Compound & Space group & System & Theory & Remark & Result \\
\hline
tetragonal CuNi$_5$Al$_2$ & I4/mmm, #139 & - & PET-OMat-S (machine-learned potential) & - & G$_H$ 83.34 GPa; E$_{VRH}$ 216.3 GPa; elastic tensor component C$_{11}$ 304.3 GPa; elastic tensor component C$_{12}$ 74.18 GPa; elastic tensor component C$_{13}$ 153.7 GPa; elastic tensor component C$_{33}$ 232.4 GPa \\
Cd5HgSe4Te2 & P3m1 & - & SOGGA & - & G$_H$ 13.49 GPa; E$_{VRH}$ 37.04 GPa; elastic tensor component C$_{11}$ 67.60 GPa; elastic tensor component C$_{12}$ 42.55 GPa; elastic tensor component C$_{13}$ 35.41 GPa; elastic tensor component C$_{33}$ 76.77 GPa \\
trigonal Cd$_5$ZnS$_2$Te$_4$ & P3m1, #156 & - & DFT (PBEsol) & - & G$_H$ 15.79 GPa; E$_{VRH}$ 42.64 GPa; elastic tensor component C$_{11}$ 71.99 GPa; elastic tensor component C$_{12}$ 35.09 GPa; elastic tensor component C$_{13}$ 32.68 GPa; elastic tensor component C$_{33}$ 81.88 GPa \\
cubic LiScPdGe & P-43m, #215 & - & PET-OMat-S (machine-learned potential) & - & G$_H$ 32.05 GPa; E$_{VRH}$ 85.25 GPa; largest normal-mode wavenumber at the simulation cell's Brillouin-zone center 389.4 1/cm; relative energy E$_{rel}$ (reference: F-43m ordering) 199.3 meV/atom; isotropic Poisson ratio (VRH) 0.330; polycrystalline longitudinal elastic wave velocity v$_l$ 4.678 km s⁻¹ \\
rhombohedral Rb$_4$CdAs$_2$ & R-3m, #166 & - & PET-OMAD-S+D3(BJ) (machine-learned potential) & - & G$_H$ 7.78 GPa; E$_{VRH}$ 20.20 GPa; elastic tensor component C$_{11}$ 27.69 GPa; elastic tensor component C$_{12}$ 10.66 GPa; elastic tensor component C$_{13}$ 8.60 GPa; elastic tensor component C$_{33}$ 40.22 GPa \\
rhombohedral Co$_2$TiCu$_2$ & R-3m, #166 & - & EAM (force field) & - & G$_H$ 38.23 GPa; E$_{VRH}$ 104.4 GPa; elastic tensor component C$_{11}$ 185.9 GPa; elastic tensor component C$_{12}$ 92.96 GPa; elastic tensor component C$_{13}$ 90.25 GPa; elastic tensor component C$_{33}$ 250.2 GPa \\
trigonal B$_3$NP$_2$ & P3m1, #156 & - & PET-OMat-S (machine-learned potential) & - & G$_H$ 145.5 GPa; E$_{VRH}$ 346.4 GPa; elastic tensor component C$_{11}$ 348.4 GPa; elastic tensor component C$_{12}$ 110.7 GPa; elastic tensor component C$_{13}$ 68.25 GPa; elastic tensor component C$_{33}$ 497.6 GPa \\
LaLu2TaO7 & Cmcm & - & SevenNet-0+D3(BJ) (machine-learned potential) & - & G$_H$ 84.73 GPa; E$_{VRH}$ 216.7 GPa; isotropic Poisson ratio (VRH) 0.279; polycrystalline longitudinal elastic wave velocity v$_l$ 5.568 km s⁻¹; S-wave velocity of the polycrystalline material 3.083 km s⁻¹; elastic Debye temperature θ$_D$ 432.3 K \\
tetragonal ZnAl$_2$HfN$_4$ & I-42m, #121 & - & DFT (PBEsol) & - & G$_H$ 72.76 GPa; E$_{VRH}$ 192.3 GPa; elastic tensor component C$_{11}$ 226.9 GPa; elastic tensor component C$_{12}$ 149.5 GPa; elastic tensor component C$_{13}$ 150.8 GPa \\
tetragonal AuIn$_3$Sb$_2$Te$_2$ & P-4m2, #115 & - & DFT (r2SCAN) & - & G$_H$ 18.51 GPa; E$_{VRH}$ 48.87 GPa; elastic tensor component C$_{11}$ 74.63 GPa; elastic tensor component C$_{12}$ 23.28 GPa; elastic tensor component C$_{13}$ 37.57 GPa; elastic tensor component C$_{33}$ 61.29 GPa \\
tetragonal Au$_3$AgIn$_3$Sb$_2$ & I-4m2, #119 & - & PET-OMAD-S (machine-learned potential) & - & G$_H$ 7.09 GPa; E$_{VRH}$ 20.63 GPa; elastic tensor component C$_{11}$ 87.38 GPa; elastic tensor component C$_{12}$ 72.59 GPa; elastic tensor component C$_{13}$ 70.16 GPa; elastic tensor component C$_{33}$ 90.17 GPa \\
orthorhombic ordered Cd$_{0.6}$Hg$_{0.4}$S & Imm2, #44 & - & Stillinger-Weber (force field) & - & G$_H$ 33.81 GPa; E$_{VRH}$ 86.24 GPa; isotropic Poisson ratio (VRH) 0.275; polycrystalline longitudinal elastic wave velocity v$_l$ 4.269 km s⁻¹; S-wave velocity of the polycrystalline material 2.378 km s⁻¹; elastic Debye temperature θ$_D$ 269.8 K \\
tetragonal MgCu$_2$Ga & I-4m2, #119 & - & MACE-MPA-0 (machine-learned potential) & - & G$_H$ 24.36 GPa; E$_{VRH}$ 66.53 GPa; elastic tensor component C$_{11}$ 99.69 GPa; elastic tensor component C$_{12}$ 88.30 GPa; elastic tensor component C$_{13}$ 64.53 GPa; elastic tensor component C$_{33}$ 110.1 GPa \\
hexagonal V$_6$NiBi$_2$ & P-62m, #189 & - & PET-OMat-S (machine-learned potential) & - & G$_H$ 33.33 GPa; E$_{VRH}$ 90.28 GPa; elastic tensor component C$_{11}$ 151.6 GPa; elastic tensor component C$_{12}$ 105.5 GPa; elastic tensor component C$_{13}$ 60.68 GPa; elastic tensor component C$_{33}$ 175.0 GPa \\
SrCuNiP2 & F222 & F222 order & PET-OMat-S (machine-learned potential) & - & G$_H$ 58.81 GPa; E$_{VRH}$ 144.8 GPa; largest normal-mode wavenumber at the simulation cell's Brillouin-zone center 307.0 1/cm; relative energy E$_{rel}$ (reference: I-4m2 ordering) -5.413 meV/atom; isotropic Poisson ratio (VRH) 0.231; polycrystalline longitudinal elastic wave velocity v$_l$ 5.464 km s⁻¹ \\
rhombohedral Ta$_2$PtAl$_3$ & R-3m, #166 & - & EAM (force field) & doubtful: it relaxed to a cell whose proportions differ from the given one's by over 8% & G$_H$ 32.45 GPa; E$_{VRH}$ 90.00 GPa; elastic tensor component C$_{11}$ 174.0 GPa; elastic tensor component C$_{12}$ 115.2 GPa; elastic tensor component C$_{13}$ 108.1 GPa; elastic tensor component C$_{33}$ 182.6 GPa \\